Simulation summary

1. hydroxyl-covered m-HfO2(-111) with terminal OH at 2.3/nm², bridging OH at 2.3/nm² and H2O at 2.3/nm², F atom (no bond to the surface; accepting an H bond from O) of reacted NF3 (split into FNO (with O from the slab, with no bond to the surface) and 2 × F (on Hf)), adsorption density 0.76 nm⁻²: r2SCAN ΔSCF on r2SCAN+rVV10 geometries (remark: not checked against measurements; other products may be lower) F 1s BE shift, initial-state part (reference: F bonded to N in gas-phase NF3) -3.48 eV
2. clean β-Ga2O3(010) slab, F atom (bonded to Mo; F-Mo 1.86 Å) of intact adsorbed MoF6, adsorption density 0.73 nm⁻²: r2SCAN ΔSCF on r2SCAN+rVV10 geometries (remark: not checked against measurements; the surface is metastable, as it has a lower form; partly dissociated, with a bond stretched by over 18%; at best metastable, as a reacted form is lower; a bond of the surface opens) F 1s BE shift, initial-state part (reference: F bonded to Mo in gas-phase MoF6) -1.91 eV
3. a-Si2N2O carrying 1.7 NH2, 3.4 OH and 3.4 NH groups per square nanometre, F atom (bonded to W; one of 6 alike) of intact adsorbed WF6, adsorption density 0.85 nm⁻²: r2SCAN ΔSCF on r2SCAN+rVV10 geometries (remark: not checked against measurements; one small patch, and a learned potential made the glass; the surface is metastable, as it has a lower form; a bond of the surface opens) F 1s BE shift, initial-state part (reference: F bonded to W in gas-phase WF6) -2.72 eV
4. bare Cu2O(111) surface, F atom (bonded to C; one of 6 alike) of intact adsorbed hexafluoroacetylacetone (enol), adsorption density 0.81 nm⁻²: r2SCAN ΔSCF on r2SCAN+rVV10 geometries (remark: not checked against measurements; another termination may be more stable; the surface is metastable, as it has a lower form; includes a rearrangement of the slab; at best metastable, as a reacted form is lower) initial-state part of the F 1s shift (relative to F bonded to C in gaseous Hhfac, a mean over 6 such atoms) -0.24 eV